| crystal | case | functional | remark | harmonic O-H stretching frequency [cm-1] | d(O–H) [angstrom] | net Bader charge of H [e] |
|---|---|---|---|---|---|---|
| interstitial H in amorphous In-Si-Zn oxide (In:Si:Zn = 3:1:2) | charge -1, as a hydroxyl whose O is bonded to Zn at 2.01 Å, In at 2.27 Å, In at 2.61 Å, with the next O 2.49 Å from H | r2SCAN | a learned potential made the glass; this method's wavenumbers just missed their lab check | 3686 | 0.969 | 0.56 |
| amorphous gallium zinc oxide (Ga:Zn = 1:1 in atomic ratio) with interstitial hydrogen | in charge state +1, bonded as H–O(Ga)(Zn)2 with O–Ga 1.98 Å and O–Zn 2.08, 2.25 Å, next O 1.9 Å from H | r2SCAN | a learned potential made the glass; this method's wavenumbers just missed their lab check | 3393 | 0.983 | 0.61 |
| amorphous indium magnesium oxide (In:Mg = 5:1 in atomic ratio) with interstitial hydrogen | in charge state +1, bonded as H–O(Mg)(In)2 with O–Mg 2.08 Å and O–In 2.20, 2.47 Å, next O 2.3 Å from H | r2SCAN | a learned potential made the glass; this method's wavenumbers just missed their lab check | 3659 | 0.970 | 0.59 |
| amorphous indium silicon oxide (In:Si = 5:1 in atomic ratio) with interstitial hydrogen | charge +1, H bonded to an O whose In neighbours lie at 2.11, 2.26, 2.33 Å, next O at 1.59 Å from the H | r2SCAN | a learned potential made the glass; this method's wavenumbers just missed their lab check | 2769 | 1.014 | 0.61 |